Mn2SbN3 in Amm2 by DFT-PBE => largest site-resolved magnetic moment 3.08 Bohr magnetons, volume magnetization μ_0M 0.35 T, Fermi-level spin polarization magnitude 0.0 %, ferromagnetic stabilization energy relative to the lowest competing magnetic order 19 meV per magnetic atom
Ti3CoB2 in P3m1 by DFT-r2SCAN => largest site-resolved magnetic moment 1.65 Bohr magnetons, volume magnetization μ_0M 0.00 T, Fermi-level spin polarization magnitude 0.0 %, ferromagnetic stabilization energy relative to the lowest competing magnetic order -67.1 meV per magnetic atom
K₂Mn₃Te₄ in Ibam by DFT-r2SCAN => largest site-resolved magnetic moment 4.32 Bohr magnetons, volume magnetization μ_0M 0.00 T, ferromagnetic stabilization energy relative to the lowest competing magnetic order -217.3 meV per magnetic atom
CrVO(PO4) in C2/c by DFT-PBE => largest site-resolved magnetic moment 2.28 Bohr magnetons, volume magnetization μ_0M 0.00 T, ferromagnetic stabilization energy relative to the lowest competing magnetic order -167.5 meV per magnetic atom
MnTiI2Cl2 in P2/m by r2SCAN+U+rVV10 => largest site-resolved magnetic moment 4.46 Bohr magnetons, volume magnetization μ_0M 0.00 T, ferromagnetic stabilization energy relative to the lowest competing magnetic order -11 meV per magnetic atom
CsNaMnI₄ in I222 by r2SCAN+U+rVV10 (remark: the magnetic order is undecided) => largest site-resolved magnetic moment 4.53 Bohr magnetons, volume magnetization μ_0M 0.19 T, ferromagnetic stabilization energy relative to the lowest competing magnetic order 0.0 meV per magnetic atom
Fe2SeI4 in C2 by DFT-r2SCAN => largest site-resolved magnetic moment 3.47 Bohr magnetons, volume magnetization μ_0M 0.00 T, ferromagnetic stabilization energy relative to the lowest competing magnetic order -297 meV per magnetic atom
V₅P₃N in P6₃/mcm by DFT-r2SCAN => largest site-resolved magnetic moment 0.50 Bohr magnetons, volume magnetization μ_0M 0.00 T, Fermi-level spin polarization magnitude 0.0 %, ferromagnetic stabilization energy relative to the lowest competing magnetic order -5 meV per magnetic atom
NaV₂O₅ in C2/m by r2SCAN+U => largest site-resolved magnetic moment 0.39 Bohr magnetons, volume magnetization μ_0M 0.00 T, ferromagnetic stabilization energy relative to the lowest competing magnetic order -5 meV per magnetic atom
W2Br3Cl3 in P-62m by r2SCAN+U+rVV10 => largest site-resolved magnetic moment 1.85 Bohr magnetons, volume magnetization μ_0M 0.00 T, ferromagnetic stabilization energy relative to the lowest competing magnetic order -350 meV per magnetic atom
monocalcium ferrite in I4₁/amd by DFT-PBE => largest site-resolved magnetic moment 3.62 Bohr magnetons, volume magnetization μ_0M 0.00 T, ferromagnetic stabilization energy relative to the lowest competing magnetic order -161 meV per magnetic atom [observed: CaFe2O4 (Pnma): ordered moment 4 μB (for Fe, 4.2 K)]
MgCoSi in Imma by DFT-r2SCAN => largest site-resolved magnetic moment 0.88 Bohr magnetons, volume magnetization μ_0M 0.24 T, Fermi-level spin polarization magnitude 42 %, ferromagnetic stabilization energy relative to the lowest competing magnetic order 13 meV per magnetic atom
RbCrBr₃ in Pm3̄m by r2SCAN+rVV10 => largest site-resolved magnetic moment 3.64 Bohr magnetons, volume magnetization μ_0M 0.33 T, Fermi-level spin polarization magnitude 100 %, ferromagnetic stabilization energy relative to the lowest competing magnetic order 79.8 meV per magnetic atom
Fe6ZnInN2 in R-3m by DFT-r2SCAN => largest site-resolved magnetic moment 2.38 Bohr magnetons, volume magnetization μ_0M 0.03 T, Fermi-level spin polarization magnitude 19 %, ferromagnetic stabilization energy relative to the lowest competing magnetic order -5 meV per magnetic atom
NiVO₃ in P1̄ by r2SCAN+rVV10 => largest site-resolved magnetic moment 1.54 Bohr magnetons, volume magnetization μ_0M 0.00 T, ferromagnetic stabilization energy relative to the lowest competing magnetic order -54 meV per magnetic atom
Pb₂MnFeO₆ in I4mm by r2SCAN+rVV10 => largest site-resolved magnetic moment 3.35 Bohr magnetons, volume magnetization μ_0M 0.70 T, Fermi-level spin polarization magnitude 88 %, ferromagnetic stabilization energy relative to the lowest competing magnetic order 7 meV per magnetic atom
CaCu₃Ni₄O₁₂ in Im3̄ by DFT-r2SCAN => largest site-resolved magnetic moment 0.75 Bohr magnetons, volume magnetization μ_0M 0.19 T, Fermi-level spin polarization magnitude 100 %, ferromagnetic stabilization energy relative to the lowest competing magnetic order 106.1 meV per magnetic atom
Th₂NpSi₂ in P4/mbm by DFT-r2SCAN => largest site-resolved magnetic moment 3.97 Bohr magnetons, volume magnetization μ_0M 0.00 T, Fermi-level spin polarization magnitude 0.0 %, ferromagnetic stabilization energy relative to the lowest competing magnetic order -47 meV per magnetic atom
Rb₂NaFeCl₆ in Fm3̄m by r2SCAN+rVV10 => largest site-resolved magnetic moment 4.00 Bohr magnetons, volume magnetization μ_0M 0.00 T, ferromagnetic stabilization energy relative to the lowest competing magnetic order -8 meV per magnetic atom
GdPd₂Bi in I4/mmm by DFT-r2SCAN => largest site-resolved magnetic moment 7.07 Bohr magnetons, volume magnetization μ_0M 0.00 T, Fermi-level spin polarization magnitude 0.0 %, ferromagnetic stabilization energy relative to the lowest competing magnetic order -4 meV per magnetic atom
Cs₂CuBeF₆ in P2₁/m by DFT-r2SCAN (remark: the magnetic order is undecided) => largest site-resolved magnetic moment 0.73 Bohr magnetons, volume magnetization μ_0M 0.06 T, ferromagnetic stabilization energy relative to the lowest competing magnetic order 0.0 meV per magnetic atom
Co₂NbSi in Fm3̄m by DFT-r2SCAN => largest site-resolved magnetic moment 1.41 Bohr magnetons, volume magnetization μ_0M 0.68 T, Fermi-level spin polarization magnitude 80 %
CrCoAs in P6̄2m by DFT-r2SCAN => largest site-resolved magnetic moment 3.13 Bohr magnetons, volume magnetization μ_0M 1.25 T, Fermi-level spin polarization magnitude 44 %, ferromagnetic stabilization energy relative to the lowest competing magnetic order 36 meV per magnetic atom
Sm₅CuBi₃ in P6₃/mcm by DFT-r2SCAN (remark: 4f moments left out; the magnetic order is undecided) => largest site-resolved magnetic moment 0.04 Bohr magnetons, volume magnetization μ_0M 0.02 T, Fermi-level spin polarization magnitude 8 %, ferromagnetic stabilization energy relative to the lowest competing magnetic order 0.0 meV per magnetic atom